DFT results

SnCaSiO₅ (space group C2/c, no. 15), Ge_{Sn} defect, 1 in every 4 substituted by PBE → lattice constant a 6.749 Å, lattice constant b 8.929 Å, lattice constant c 7.163 Å, mean distance from the doped site to its 6 nearest neighbours 1.945 Å, change in volume per atom -2.995 %
MoW(010) surface (space group Cmmm, no. 65), 6.7 Å thick film by PBE → work function 4.76 eV
NbTaSc₂N₄(112̄0) surface (space group P6̄m2, no. 187), 7.7 Å thick film by AM05 (remark: doubtful: it includes the strain energy of another functional's geometry) → surface energy 3.21 J/m2
MoN (space group P63/mmc), (10-10) surface, 4.9 Å film by PBEsol → density of states within about 0.2 eV of the Fermi level 0.504 states/eV per atom
rutile VO2 (space group P42/mnm), Bi substituting for V, 25% Bi by SCAN → density of states within about 0.4 eV of the Fermi level 0.288 states/eV per atom, spin polarisation near the Fermi level 86.05 %, net spin moment of the cell 2.04 μB, largest spin moment on one atom 0.944 μB
alpha-cristobalite SiO₂(001) surface, 5.2 Å thick film by r2SCAN → ionization energy 7.92 eV; vs experimental value: SiO2 (amorphous): ionisation energy 9.4 eV
ZnCdMgO₃(112̄0) surface (space group P3m1, no. 156), 10.1 Å thick film by PBE → mean distance to the nearest neighbour 1.988 Å, distance between the film's outermost nuclei 9.048 Å, shortest distance between two atoms 1.862 Å
CuAgI₂ (space group P2₁/m, no. 11), nanosheet, 1 layer thick by PBE+D3 → calculated smallest direct gap 1.753 eV
Mo₂SSeTe₂ (space group P3m1, no. 156), Bi_{Te} defect (site 1 of 2), 1 in every 8 substituted by PET-OMAD-S (machine-learned potential) (remark: doubtful: it includes the strain energy of another functional's geometry) → substitution energy 0.79 eV
Al₃Li(100) surface (space group I4/mmm, no. 139), 8.1 Å thick film by PW91 → density of states within about 0.2 eV of the Fermi level 0.380 states/eV per atom
AlGaNAs (space group P3m1, no. 156), C_{As} defect, 25% C doping by LDA → density of states within about 0.4 eV of the Fermi level 0.142 states/eV per atom
CuAl, slab cut parallel to the (100) plane, ~9 Å thick by PBEsol → lattice constant a 4.056 Å, lattice constant b 6.833 Å, mean distance to the nearest neighbour 2.452 Å, height between the outermost atoms 7.340 Å